Calculated properties

Within DFT-r2SCAN, Al substituting for Si at the β-Si3N4/Si(111) interface (1.95×10¹⁴ per cm²) (remark: an idealized interface; this method failed its lab check) is found to have an interfacial segregation energy (Si bulk reference) of -1.09 eV.
Si→Bi substitution at the TiSi(111)/Si(001) junction interface (0.56×10¹⁴ per cm²) was studied in DFT-r2SCAN (remark: the reference site may not be converged; an idealized interface; this method failed its lab check), where its interfacial segregation energy (Si bulk reference) equals -0.96 eV and its ΔE_seg (TiSi bulk → interface) equals -2.47 eV.
Within DFT-r2SCAN, Al in place of Si at the interface of WSi2(110) on Si(111) (1.95×10¹⁴ per cm²) (remark: the contact is strongly strained; an idealized interface; this method failed its lab check) is found to have an interfacial segregation energy (Si bulk reference) of -1.30 eV, a ΔE_seg (WSi2 bulk → interface) of -0.39 eV and an impurity energy in bulk WSi2 relative to bulk silicon of -0.91 eV.
Within DFT-HSE06, Si→Ge substitution at the NiSi(212)/Si(001) junction interface (1.69×10¹⁴ per cm²) (remark: the contact is strongly strained; an idealized interface; the same calculation in r2SCAN failed its lab check) is found to have an interfacial segregation energy (Si bulk reference) of -0.05 eV, a ΔE_seg (NiSi bulk → interface) of -0.39 eV and an impurity energy in bulk NiSi relative to bulk silicon of 0.34 eV.
Within DFT-r2SCAN, Si→Ga substitution at the Er3Si5(0001)/Si(111) junction interface (1.3×10¹⁴ per cm²) (remark: a nearly equal site gives another shift; the reference site may not be converged; an idealized interface; this method failed its lab check) is found to have an interfacial segregation energy (Si bulk reference) of -0.84 eV, a ΔE_seg (Er3Si5 bulk → interface) of 0.08 eV and an impurity energy in bulk Er3Si5 relative to bulk silicon of -0.92 eV.
Si→Sb substitution at the TiN(001)/Si(001) junction interface (1.35×10¹⁴ per cm²) was studied in DFT-HSE06 (remark: a nearly equal site gives another shift; the reference site may not be converged; a lone dopant may differ; an idealized interface; the same calculation in r2SCAN failed its lab check), where its interfacial segregation energy (Si bulk reference) equals -1.31 eV.
SiO2/Si(001):Ga_Si, interface site, abrupt model (0.42×10¹⁴ per cm²) was studied in DFT-r2SCAN (remark: a nearly equal site gives another shift; an idealized interface; this method failed its lab check), where its interfacial segregation energy (Si bulk reference) equals -0.09 eV.
Within DFT-HSE06, Cl in an interstitial position at the interface of a C54-phase TiSi2(010) film with Si(001) (1.35×10¹⁴ per cm²) (remark: another sort of site lies lower; the contact is strongly strained; this method puts another site lower; a lone dopant may differ; an idealized interface; the same calculation in r2SCAN failed its lab check) is found to have an interfacial segregation energy (Si bulk reference) of -2.10 eV, a ΔE_seg from C54-TiSi2 of -3.37 eV and a ΔE_part (C54-TiSi2 − Si) of 1.27 eV.
Within DFT-r2SCAN, Pd in place of Ti at the interface of TiSi(111) on Si(001) (1.12×10¹⁴ per cm²) (remark: another sort of site lies lower; an idealized interface; this method failed its lab check) is found to have a ΔE_seg (TiSi bulk → interface) of -0.98 eV and a change in n-type Schottky barrier height (doped − undoped) of 0.04 eV.
Co substituting for Ni at the NiSi2(110)/Si(110) interface (1.59×10¹⁴ per cm²) was studied in DFT-HSE06 (remark: an idealized interface; the same calculation in r2SCAN failed its lab check), where its ΔE_seg (NiSi2 bulk → interface) equals 0.12 eV and its change in n-type Schottky barrier height (doped − undoped) equals -0.01 eV.
SiO2/Si(001):Hf_Si, interface site, abrupt model (0.42×10¹⁴ per cm²) was studied in DFT-r2SCAN (remark: an idealized interface; this method failed its lab check), where its interfacial segregation energy (Si bulk reference) equals -3.85 eV and its ΔV_dopant (electron energy, SiO2 − Si) equals -0.09 eV.
Within DFT-r2SCAN, PtSi(110)/Si0.5Ge0.5(111) interface with Se substituted for Ge or Si (1.25×10¹⁴ per cm²) (remark: the reference site may not be converged; an idealized interface; this method failed its lab check) is found to have a ΔE_seg (Si0.5Ge0.5 bulk → interface) of -1.74 eV, a ΔE_seg (PtSi bulk → interface) of -2.39 eV and an energy of partitioning from Si0.5Ge0.5 into PtSi of 0.65 eV.
Li_i at the Ge/Si(001) heterointerface (1.69×10¹⁴ per cm²) was studied in DFT-HSE06, where its interfacial segregation energy (Si bulk reference) equals -0.01 eV, its interfacial segregation energy (Ge bulk reference) equals -0.09 eV and its partitioning energy (bulk Ge minus bulk Si) equals 0.08 eV.
Within DFT-r2SCAN, Mg replacing Al or In at the interface of In0.5Al0.5As grown on InP(001) (0.72×10¹⁴ per cm²) is found to have a ΔE_seg (InP bulk → interface) of -0.05 eV and a ΔE_seg (In0.5Al0.5As bulk → interface) of 0.00 eV.
Within DFT-r2SCAN, Si→Al substitution at the Y3Si5(0001)/Si(111) junction interface (0.65×10¹⁴ per cm²) (remark: the reference site may not be converged; an idealized interface; this method failed its lab check) is found to have an interfacial segregation energy (Si bulk reference) of -0.82 eV and a ΔE_seg (Y3Si5 bulk → interface) of 0.01 eV.
Within DFT-r2SCAN, Ge on (001) Si with S substitution for either Ge or Si at the interface (1.69×10¹⁴ per cm²) is found to have an interfacial segregation energy (Si bulk reference) of 0.01 eV, an interfacial segregation energy (Ge bulk reference) of -0.09 eV and a partitioning energy (bulk Ge minus bulk Si) of 0.11 eV.